- TaCsO<sub>3</sub> (space group R-3): rev-vdW-DF2 E<sub>form</sub> -2.7 eV/atom
- Os<sub>2</sub>P (space group Fm-3m): PBE E<sub>form</sub> 0.2 eV/atom